DFT results

Within PBE+D3(BJ), InAlAsSb (Pmm2) is found to have a calculated E_LUMO − E_HOMO of 0.137 eV.
Within DFT-PBE, vanadium replacing molybdenum in W₂MoSi₆ (C222) (1 in 4) is found to have a calculated E_LUMO − E_HOMO of 0.000 eV.